ordered Sc<sub>0.25</sub>Al<sub>0.75</sub>N (Amm2) | G0W0@r2SCAN, with spin-orbit coupling where it matters, averaged at 300 K, over all directions | avg. m<sub>h</sub>* at the G0W0 level: 4.49 m0
Ga3AlSb4 (P-43m) | G0W0@r2SCAN, with spin-orbit coupling where it matters, averaged at 300 K, over all directions | avg. m<sub>h</sub>* at the G0W0 level: 0.313 m0
La<sub>3</sub>AlO<sub>6</sub> (R-3) | G0W0@r2SCAN, with spin-orbit coupling where it matters, averaged at 300 K, over all directions | avg. m<sub>h</sub>* at the G0W0 level: 6.20 m0
pyrochlore Y<sub>2</sub>Hf<sub>2</sub>O<sub>7</sub> | G0W0@r2SCAN, with spin-orbit coupling where it matters, averaged at 300 K, over all directions | avg. m<sub>h</sub>* at the G0W0 level: 1.22 m0
RbMgBO3 (P213) | G0W0@r2SCAN, with spin-orbit coupling where it matters, averaged at 300 K, over all directions | avg. m<sub>h</sub>* at the G0W0 level: 5.68 m0
Ba<sub>4</sub>TiSn<sub>3</sub>O<sub>12</sub> (P4/mmm) | G0W0@r2SCAN, with spin-orbit coupling where it matters, averaged at 300 K, over all directions | avg. m<sub>h</sub>* at the G0W0 level: 1.35 m0
YBO<sub>3</sub> (R-3c) | G0W0@r2SCAN, with spin-orbit coupling where it matters, averaged at 300 K, over all directions | avg. m<sub>h</sub>* at the G0W0 level: 2.26 m0
CaZn<sub>2</sub>N<sub>2</sub> (P-3m1) | G0W0@r2SCAN, with spin-orbit coupling where it matters, averaged at 300 K, over all directions | avg. m<sub>h</sub>* at the G0W0 level: 0.814 m0